First-principles data

With HSE06, we obtain for IrC2 (Immm) a cell volume per atom of 9.9 Å³/atom. Calculations on Ca2Ir3Si (R-3m) with PBEsol yield a cell volume per atom of 16.9 Å³/atom.